* ZrNiAl (P-62m), (10-11) slab, spin polarisation off: DFT-r2SCAN surface energy σ 2.12 J/m²
* P-6m2 MoC(10-11) on Fm-3m Mg2Ge(111): r2SCAN+rVV10 (remark: this method failed a lab check: work of separation) interfacial work of separation 2.39 J/m²
* La₂Ir₂Si (C2/c): DFT-r2SCAN shear modulus 30 GPa, Young modulus 84 GPa
* tetragonal Ca₂ZnN₂(001)/cubic ZnTe(110) interface: r2SCAN+rVV10 interfacial work of separation 0.590 J/m², d_min (film–substrate) 1.94 angstrom, interfacial dipole -1.92 eV
* Cu2WS4 on MoSi2N4: r2SCAN+rVV10 with HSE06 band edges Ec(Cu₂WS₄) - Ec(MoSi₂N₄) -0.314 eV
* orthorhombic BiCuS₂(001)/cubic ZnTe(100) interface: r2SCAN+rVV10 interfacial work of separation 0.342 J/m², d_min (film–substrate) 2.44 angstrom, interfacial dipole -0.352 eV
* AlTaO₄ (C2/m): DFT-r2SCAN net magnetization 0.00 μB per atom
* cubic CaF₂(111) grown on tetragonal Sr₄P₂O(110): r2SCAN+rVV10 with HSE06 band edges Ev(CaF₂) - Ev(Sr₄P₂O) -7.22 eV, Ec(CaF₂) - Ec(Sr₄P₂O) 0.368 eV